{"formula": "YZrSn", "sg": "P4/nmm", "case": "fixed YZrBi cell", "xc": "r2SCAN+rVV10", "DOS within ~0.2 eV of E_F [states/eV per atom]": 0.672}
{"formula": "SrAg₂GaSn", "sg": "I4mm", "xc": "r2SCAN", "DOS within ~0.2 eV of E_F [states/eV per atom]": 0.409, "Drude plasma energy ħω_p averaged over directions [eV]": 5.476, "unscreened plasma energy in the basal plane [eV]": 4.867, "Drude plasma energy ħω_p along the c axis [eV]": 6.526, "direction-averaged resistivity scaling figure of merit (ρ_0λ) [10⁻¹⁶ Ω m²]": 14.28, "resistivity–mean free path product in the basal plane [10⁻¹⁶ Ω m²]": 16.47}
{"formula": "La₂AuCu", "sg": "P4/mmm", "xc": "r2SCAN+SOC", "DOS within ~0.2 eV of E_F [states/eV per atom]": 0.808, "average Fermi velocity [10⁵ m/s]": 4.566}
{"formula": "HfAgInSn", "sg": "Pmmm", "xc": "r2SCAN", "DOS within ~0.2 eV of E_F [states/eV per atom]": 0.378, "average Fermi velocity [10⁵ m/s]": 6.850, "Drude plasma energy ħω_p averaged over directions [eV]": 5.609, "direction-averaged resistivity scaling figure of merit (ρ_0λ) [10⁻¹⁶ Ω m²]": 13.39}